| formula | symmetry | system | method | theoretical band-gap energy [eV] |
|---|---|---|---|---|
| (11-20)-oriented BaCa2S3 surface | No. 164 | 4.1 Å thick | HSE06@PBE | 3.7 |